{"formula": "adsorbate-free Ir(111)", "case": "Ru atom (bonded to H and 10 C) of intact adsorbed Ru(EtCp)2, adsorption density 0.98 nm⁻²", "xc": "r²SCAN on r²SCAN+rVV10 geometries", "remark": "partly dissociated, with a bond stretched by over 18%; at best metastable, as a reacted form is lower", "Bader charge of Ru (ground state) [e]": 0.64, "Bader charge of Ru (with the core hole, counting its charge) [e]": 0.34, "adsorbate's gain of Bader electrons with the core hole (which overstates the charge transfer)": 0.71}
{"formula": "Si(100)(2×1) with H–Si–Si–H dimers after replacement of H by F to a coverage of 3.4 × 10¹⁴ atoms/cm²", "case": "recoil ejection of SiF from the surface, recoil group: whole SiF, direction: outward normal, Si-Si bonds to surface: 3, depth of group's Si below highest atom: 1.51 Å, cell: 1.18 nm², temperature: 0 K", "xc": "HSE06 on r²SCAN geometries", "remark": "the same calculation in r2SCAN missed its lab check on differences between elements' cohesive energies", "frozen-atom removal energy (to take neutral SiF far away with every atom frozen) [eV]": 6.46}
{"formula": "low-density amorphous InGaZnO4 (5.24 g/cm³)", "case": "O atom (neighbours Zn at 1.82 Å (which has 3 O), Ga at 1.88 Å (4 O), Zn at 1.90 Å (4 O); 2.99 Å from the defect) at an O vacancy (charge 0; the missing O was bonded to 2 Ga and 1 Zn; nearest metals Ga at 1.6 Å, Ga at 1.7 Å, Zn at 2.6 Å, Ga at 3.3 Å and Zn at 3.5 Å)", "xc": "HSE06 on r²SCAN geometries", "remark": "such values missed their lab check; a learned potential made the glass", "quadrupole coupling C_Q of ¹⁷O [MHz]": 5.69, "field-gradient asymmetry η": 0.34}
{"formula": "α-cristobalite SiO2(101) surface with 4.9 single silanol groups per nm²", "case": "Cl atom (in Cl3H2MoN; bonded to Mo; accepting 2 H bonds from O) of the adsorbed product of the step O-MoCl4* + NH3 → O-MoCl3(NH2)* + HCl (earlier: MoCl5 binds at O-H and loses Cl as HCl), adsorption density 0.61 nm⁻²", "xc": "r²SCAN ΔSCF on r²SCAN+rVV10 geometries", "remark": "its lab check passed, but had no case like this; the product may have lower forms", "core-level Cl 2p3/2 binding energy (from the vacuum level of the adsorbate-free surface, calibrated to one measured line) [eV]": 204.54}
{"formula": "elementary step CH2CCC* + O* → CHCCC* + OH* on Ru(0001)", "xc": "RPBE//rev-vdW-DF2", "remark": "not checked against measurements", "reaction energy (each species adsorbed separately) [eV]": 0.66}
{"formula": "bare Mo(110)", "case": "reaction Hf(NMe2)4 → C8H23HfN4* + H* (by C-H scission; Hf(NMe2)4 = tetrakis(dimethylamido)hafnium) at a full inhibitor layer of butylphosphonic acid (bound by BuPO3H2 → PC4H10O3* + ½ H2; 5.9 per nm²), less one molecule per cell,, 1.54 nm² cell, gas at 10 Pa", "xc": "transition-state theory on rev-vdW-DF2//r²SCAN+rVV10", "remark": "not checked against measurements; a structure isn't fully relaxed; from a constrained structure, not a true saddle; the final products' energy is unknown; the inhibitors move aside, over an unknown barrier; the reference layer relaxed to a lower form; with estimated vibrations", "log10 of the net rate per site in s⁻¹, ignoring competing reactions (150 °C)": -88.8, "log10 of the net rate per site in s⁻¹, ignoring competing reactions (250 °C)": -73.0, "log10 of the net rate per site in s⁻¹, ignoring competing reactions (350 °C)": -62.3}
{"formula": "m-hafnium oxide", "case": "nitrogen at the oxygen position neighboring sulfur at the oxygen position (NO–SO), +1 charge state, on the oxygen site with 3 hafnium neighbors between 2.04 and 2.14 Å", "xc": "r2SCAN", "remark": "such values missed their lab check", "initial-state O 1s binding-energy shift from the perfect crystal (one atom 5.2 Å from the defect's centre) [eV]": 0.43}
{"formula": "beta-silicon nitride", "case": "interstitial phosphorus atom (P_i), μi = μi(pure element) for every species", "xc": "HSE06", "remark": "a lower state may be missing; not checked against measurements", "formation energy with Fermi level at valence band top (charge -3) [eV]": 17.44}
{"formula": "wurtzite GaN with 33.3% Y on the cation sublattice", "case": "(0001) film, -3% biaxial strain, Ga32Y16N48 SQS cell, homogeneous polarization switching via the h-BN-like structure", "xc": "r²SCAN+rVV10", "remark": "not checked against measurements", "switching barrier [meV per formula unit]": 433.6, "energy of the reversed state relative to the start, with the dopants left in place [meV per formula unit]": 2.9}
{"formula": "one Sc atom on free-standing graphene with a six-atom hole (one ring) whose 6 rim atoms each carry one H", "case": "where it lands", "xc": "r²SCAN+rVV10", "remark": "this method missed its lab check", "distance from the sheet's mid-plane [Å]": 1.77}
{"formula": "breaking of the Ge-Te bond in a cluster model of GeTe, GeH2(OH)-TeGeH3, on reaction with HF in the aqueous phase", "case": "with 3 extra explicit water molecules and 1 M etchant, via an associative route", "xc": "ωB97M-V/C-PCM//B3LYP-D4", "remark": "this method missed its lab check", "Gibbs energy barrier at 25 °C (largest rise from the reactants or any minimum reached first) [kJ/mol]": 75.0, "log10 of the Eyring rate per bond in s⁻¹ (25 °C, 1 mol/L of etchant)": -0.3}
{"formula": "monoclinic P21/c HfO2 co-doped with Al (3.12%) and V (3.12%) on the cation sublattice", "case": "zero stress, one Hf30AlVO64 special quasirandom structure (SQS)", "xc": "r2SCAN", "remark": "not checked against measurements", "shortest edge of the pseudocubic cell [Å]": 5.101, "middle edge of the pseudocubic cell [Å]": 5.132, "longest edge of the pseudocubic cell [Å]": 5.314}
{"formula": "alpha-Al2O3", "sg": "R-3c", "case": "Nb on Al's site, charge +2, no free-carrier scattering, averaged over directions", "xc": "r²SCAN + T-matrix and Boltzmann transport", "remark": "this method missed its lab check on dopants that give free carriers; the defect's scattering is probably a little low; may not be converged in the phonon mesh", "threshold defect concentration (lowering the lattice thermal conductivity at 300 K by 10%) [cm⁻³]": 2e+19, "threshold defect concentration (lowering the lattice thermal conductivity at 300 K by 50%) [cm⁻³]": 3.6e+20}
{"formula": "hexagonal TaReSi", "sg": "P-62m", "case": "relaxed using the r2SCAN functional", "xc": "HSE06 + Boltzmann transport with a constant mean free path", "remark": "not checked against measurements", "transverse orbital magnetoresistance Δρ/ρ (averaged over three axes, with field times mean free path at 100 T nm) [%]": 2.0, "transverse orbital magnetoresistance Δρ/ρ (averaged over three axes, with field times mean free path at 1000 T nm) [%]": 43, "longitudinal orbital magnetoresistance Δρ/ρ (averaged over three axes, with field times mean free path at 100 T nm) [%]": 0.82, "longitudinal orbital magnetoresistance Δρ/ρ (averaged over three axes, with field times mean free path at 1000 T nm) [%]": 13}
{"formula": "clean tungsten (110) surface", "case": "reaction Mo(CO)6 → Mo(CO)5* + CO* at a full inhibitor layer of ethanethiol (bound by EtSH → C2H5S* + ½ H2; 6.1 per nm²), less one molecule per cell,, slab cell with a surface area of 1.48 nm²", "xc": "optB88-vdW//r²SCAN+rVV10", "remark": "not checked against measurements; other bonds change too; the inhibitors move aside, over an unknown barrier", "reaction energy (from the separated reactants to the adsorbed products) [eV]": -1.50}
{"formula": "zinc-blende ZnSe", "sg": "F-43m", "case": "tin at the zinc position (SnZn), q = +2, without phonon-carrier scattering", "xc": "PBEsol (partly with r²SCAN force constants) + T-matrix and Boltzmann transport", "remark": "the same calculation in r2SCAN missed its lab check on dopants that give free carriers; the defect's scattering is probably a little low; the change in the bonds probably reaches beyond the atoms calculated", "threshold defect concentration (lowering the lattice thermal conductivity at 300 K by 10%) [cm⁻³]": 4.5e+19, "threshold defect concentration (lowering the lattice thermal conductivity at 300 K by 50%) [cm⁻³]": 6.5e+20}
{"formula": "3C-silver", "case": "palladium–vacancy pair moving on the silver sublattice, path: the lowest for long-range travel", "xc": "PBEsol", "remark": "a rival form or path lies close; this method missed its lab check", "migration volume (positive if pressure raises the barrier) [Å³]": 2.9, "slope of the migration barrier with tensile biaxial strain in the (111) plane (minimum over orientations) [meV/%]": -26, "slope of the migration barrier with tensile biaxial strain in the (111) plane (maximum over orientations) [meV/%]": -22, "slope of the migration barrier with tensile strain under uniaxial stress along [100] (minimum over orientations) [meV/%]": -63, "slope of the migration barrier with tensile strain under uniaxial stress along [100] (maximum over orientations) [meV/%]": 27}
{"formula": "the gas-phase reaction HfCl4 + Si(OH)(OSiH3)3 → Hf(OH)Cl3 + SiCl(OSiH3)3", "case": "second reactant: a molecular model of a lone silanol; surface modeled: silica", "xc": "transition-state theory with Eckart tunneling on r²SCAN-D4//ωB97X-D3(BJ)", "remark": "not checked against measurements; another of the model's groups binds in the highest saddle, which may lie too low; overstated, as the saddle lies below the reactants", "log10 of the rate constant in cm³ molecule⁻¹ s⁻¹ (100 °C, high-pressure limit)": -21.3, "log10 of the rate constant in cm³ molecule⁻¹ s⁻¹ (200 °C, high-pressure limit)": -20.4, "log10 of the rate constant in cm³ molecule⁻¹ s⁻¹ (300 °C, high-pressure limit)": -19.8, "log10 of the rate constant in cm³ molecule⁻¹ s⁻¹ (400 °C, high-pressure limit)": -19.3}
{"formula": "the aqueous cleavage of the Si-O bond of Si(CH2SiH3)(OH)2-OSiH3 (a cluster model of a low-k film or a silane's monolayer) by H3PO4", "case": "3 further explicit waters, etchant at 1 mol/L, associative path", "xc": "ωB97M-V/SMD//B3LYP-D4", "remark": "this method missed its lab check", "gas-phase electronic part of the Gibbs energy barrier at 25 °C [kJ/mol]": -27.0, "continuum solvation part of the Gibbs energy barrier at 25 °C [kJ/mol]": 47.0, "zero-point part of the Gibbs energy barrier at 25 °C [kJ/mol]": 3.5, "thermal enthalpy part of the Gibbs energy barrier at 25 °C [kJ/mol]": -6.2, "entropic (-TΔS) part of the Gibbs energy barrier at 25 °C [kJ/mol]": 71.2}
{"formula": "H-terminated Ge(001)-(2×1)", "case": "reaction C (second layer) + Ge (top layer) → C (top layer) + Ge (second layer) (direct exchange between the top two layers; the two bonded atoms swap places directly, with no adatom or vacancy to help), lateral cell area of 2.56 nm²", "xc": "r²SCAN+rVV10", "remark": "a structure isn't fully relaxed", "zero-point correction to the activation barrier [eV]": -0.08}